First-principles data

DFT-r2SCAN gives Ni4CuS8 [F-43m, No. 216] a mean Bader charge (Cu) of 0.60 e, a mean Bader charge (Ni) of 0.75 e and a mean Bader charge (S) of -0.45 e.

DFT-r2SCAN gives YSiF7 [P2_1/c, No. 14] an energy above hull of 0.0 meV/atom, a cohesive energy of 5.56 eV/atom and a density of 3.79 g/cm³.

DFT-r2SCAN predicts that CuPtTa [Imm2, No. 44] has a states at Fermi level with spin-orbit coupling of 0.41 per eV per atom and a cohesive energy with spin-orbit coupling of 5.95 eV/atom.

DFT-r2SCAN predicts that AlAg2 [P2_1/m, No. 11] has a volume of 16.6 Å³/atom.

DFT-r2SCAN gives Ga5Ca6 [Immm, No. 71] a colour CIELAB (L*) of 77, a colour CIELAB (a*) of 8, a colour CIELAB (b*) of 0.00 and a colour CIELAB (C*) of 8.

r²SCAN+rVV10 predicts that OsF6 [Pnma, No. 62] has a Curie Weiss temperature of 35 K. Measurements on OsF6 (Im-3m) find a Curie-Weiss temperature of -66 K (magnetic susceptibility).

DFT-r2SCAN gives Ir5Ba6O16 [Cmce, No. 64] a mean Bader charge (Ba) of 1.62 e, a mean Bader charge (Ir) of 1.61 e and a mean Bader charge (O) of -1.11 e.

r²SCAN+rVV10 gives ClF6B [P2_1/c, No. 14] a hole mass (at 6° from c) of 28 m_e and a hole mass (at 6° from the normal to the bc plane) of 46 m_e.

DFT-r2SCAN predicts that Ba3Sc2NbO9 [P-3m1] has a formation energy of -3.30 eV/atom.

r²SCAN+rVV10 shifted to the HSE06 gap predicts that C40H24F4N2O8Rh2 [P-1, No. 2] has a refractive index at long wavelengths of 1.83, an electronic permittivity of 3.36, a refractive index at 589 nm of 2.34, a birefringence at long wavelengths of 0.333, a birefringence at 589 nm of 1.693 and an onset of direct absorption at 1 per μm of 2.08 eV.

DFT-r2SCAN predicts that UB4 [P4/mbm, No. 127] has a nearest neighbours (B–B) of 1.61 Å and a nearest neighbours (U–B) of 2.71 Å.

r²SCAN+U shifted to the HSE06 gap gives ordered Rb1.5K0.5FeO4 [P-3m1, No. 164] a refractive index at long wavelengths of 1.85, an electronic permittivity of 3.44, a refractive index at 589 nm of 1.93, a birefringence at long wavelengths of 0.061, a birefringence at 589 nm of 0.070 and a Abbe number of 15.

DFT-r2SCAN predicts that Na2C2O4N8·3H2O [C2, No. 5] has an energy above hull of 477 meV/atom, a cohesive energy of 4.05 eV/atom and a density of 1.93 g/cm³.

DFT-HSE06 gives CuTb3SiSe7 [P6_3, No. 173] (remark: 4f levels left out) a calculated least direct gap of 2.61 eV.

DFT-HSE06 predicts that Rb3CdCr2Cl9 [P-3m1] has a calculated least direct gap of 1.46 eV.

r²SCAN+rVV10 shifted to the HSE06 gap gives Rb2AuO2 [I4/mmm] a refractive index at long wavelengths of 2.01, an electronic permittivity of 4.05, a refractive index at 589 nm of 2.07, a birefringence at long wavelengths of 0.585, a birefringence at 589 nm of 1.428 and an onset of direct absorption at 1 per μm of 1.64 eV.